Simulation summary

[PBEsol] SrCaAgBi [F-43m]: longitudinal speed of sound in a polycrystal = 3.299 km/s, transverse speed of sound in a polycrystal = 1.899 km/s, elastic Debye temperature = 204.4 K
[MACE-MPA-0 (machine-learned potential)] BaCaAgBi [F-43m, #216]: longitudinal speed of sound in a polycrystal = 2.469 km/s, transverse speed of sound in a polycrystal = 1.253 km/s, elastic Debye temperature = 129.5 K
[PET-OMat-S (machine-learned potential)] Fe2GaGe [Fm-3m]: longitudinal speed of sound in a polycrystal = 5.527 km/s, transverse speed of sound in a polycrystal = 2.825 km/s, elastic Debye temperature = 411.4 K
[PET-OMAD-S (machine-learned potential)] CsRb2As [Fm-3m, #225]: longitudinal speed of sound in a polycrystal = 2.377 km/s, transverse speed of sound in a polycrystal = 1.322 km/s, elastic Debye temperature = 130.8 K
[r2SCAN] Ti3RuZnCd [I4/mmm, #139]: longitudinal speed of sound in a polycrystal = 5.467 km/s, transverse speed of sound in a polycrystal = 2.847 km/s, elastic Debye temperature = 375.9 K
[PBEsol] Y2Sc2Se3S [Pm, #6]: longitudinal speed of sound in a polycrystal = 5.533 km/s, transverse speed of sound in a polycrystal = 3.191 km/s, elastic Debye temperature = 383.8 K
[MACE-MPA-0+D3(BJ) (machine-learned potential)] barium aluminum tantalate [Fm-3m, #225]: longitudinal speed of sound in a polycrystal = 6.367 km/s, transverse speed of sound in a polycrystal = 3.670 km/s, elastic Debye temperature = 518.8 K
[PET-MAD-S 1.6 (machine-learned potential)] CaAuCu4 [F-43m, #216]: longitudinal speed of sound in a polycrystal = 3.871 km/s, transverse speed of sound in a polycrystal = 2.029 km/s, elastic Debye temperature = 275.1 K
[SevenNet-0 (machine-learned potential)] K2TiTeO6 [Fm-3m]: longitudinal speed of sound in a polycrystal = 7.739 km/s, transverse speed of sound in a polycrystal = 4.664 km/s, elastic Debye temperature = 662.8 K
[PBEsol] Zr2Ti2CoIrSi4 [C222, #21]: longitudinal speed of sound in a polycrystal = 6.018 km/s, transverse speed of sound in a polycrystal = 2.981 km/s, elastic Debye temperature = 401.0 K
[PBEsol] ordered Hf0.25Ti0.75Ir [Imm2, #44]: longitudinal speed of sound in a polycrystal = 4.752 km/s, transverse speed of sound in a polycrystal = 2.244 km/s, elastic Debye temperature = 303.5 K
[PET-OMat-S (machine-learned potential)] BaLaAuGa [F-43m]: longitudinal speed of sound in a polycrystal = 2.787 km/s, transverse speed of sound in a polycrystal = 1.252 km/s, elastic Debye temperature = 135.1 K
[r2SCAN] VMo2N3 [R32, #155]: longitudinal speed of sound in a polycrystal = 8.971 km/s, transverse speed of sound in a polycrystal = 5.186 km/s, elastic Debye temperature = 806.2 K
[PBEsol] Zn3Pt6CoNi2 [C2/m]: longitudinal speed of sound in a polycrystal = 4.596 km/s, transverse speed of sound in a polycrystal = 2.320 km/s, elastic Debye temperature = 326.0 K
[HSE06] La4PdPtSi6 [C2, #5]: longitudinal speed of sound in a polycrystal = 5.212 km/s, transverse speed of sound in a polycrystal = 2.977 km/s, elastic Debye temperature = 353.6 K
[PBEsol] Sm2ZnGa [P4/mmm, #123]: longitudinal speed of sound in a polycrystal = 3.289 km/s, transverse speed of sound in a polycrystal = 1.893 km/s, elastic Debye temperature = 217.6 K
[HSE12s] CdLa3O [Pm-3m, #221]: longitudinal speed of sound in a polycrystal = 4.065 km/s, transverse speed of sound in a polycrystal = 2.326 km/s, elastic Debye temperature = 258.1 K
[PBEsol] ZrSeTe [F-43m, #216]: longitudinal speed of sound in a polycrystal = 3.135 km/s, transverse speed of sound in a polycrystal = 1.732 km/s, elastic Debye temperature = 189.5 K
[MACE-MPA-0 (machine-learned potential)] Au3Zn [Pm-3m, #221]: longitudinal speed of sound in a polycrystal = 3.054 km/s, transverse speed of sound in a polycrystal = 1.102 km/s, elastic Debye temperature = 144.5 K
[r2SCAN] ordered Mo0.5W0.5O3 [P-1, #2]: longitudinal speed of sound in a polycrystal = 4.083 km/s, transverse speed of sound in a polycrystal = 2.661 km/s, elastic Debye temperature = 367.4 K
[PBEsol] Ti2V2CN [Imm2, #44]: longitudinal speed of sound in a polycrystal = 8.176 km/s, transverse speed of sound in a polycrystal = 4.619 km/s, elastic Debye temperature = 673.0 K
[PBEsol] Cd2MgZn3S2Se4 [P1, #1]: longitudinal speed of sound in a polycrystal = 4.308 km/s, transverse speed of sound in a polycrystal = 2.127 km/s, elastic Debye temperature = 247.7 K
[PBEsol] YNi4Al [Cmmm]: longitudinal speed of sound in a polycrystal = 5.966 km/s, transverse speed of sound in a polycrystal = 3.233 km/s, elastic Debye temperature = 449.6 K; vs experimental value: YNi4Al (Haucke compound, P6/mmm): Debye temperature 449.4 K (polycrystal, calorimetric, low-temperature calorimetry)
[r2SCAN] cubic rhodium silicide [P2_13, #198]: longitudinal speed of sound in a polycrystal = 6.638 km/s, transverse speed of sound in a polycrystal = 3.354 km/s, elastic Debye temperature = 477.8 K